DFT results

We ran DFT-HSE06 on Al on In's site with added H near the interface of amorphous Al2O3 on amorphous In3GaZn2O8 (6.6 Å into the amorphous In3GaZn2O8 from interface 1) (remark: one site in one model; not checked against measurements) and found that its binding energy of H relative to interstitial H at 5.3 Å into the amorphous In₃GaZn₂O₈, positive for bound, E_F at the a-In₃GaZn₂O₈ midgap is -0.27 eV and its H binding energy relative to interstitial H 5.3 Å into a-In₃GaZn₂O₈, positive if bound, E_F at the CBM of a-In₃GaZn₂O₈ is -0.27 eV.